Calculated properties

orthorhombic Ge3Si2C (No. 44), (100) surface plane, t_film = 3.6 Å
functional: PET-MAD-S 1.6 (machine-learned potential)
surface formation energy: 0.97 J m-2

tetragonal CoNiCu (No. 107), (110) surface plane, t_film = 8.7 Å
functional: r2SCAN
remark: doubtful: it includes the strain energy of another functional's geometry
surface formation energy: 2.24 J m-2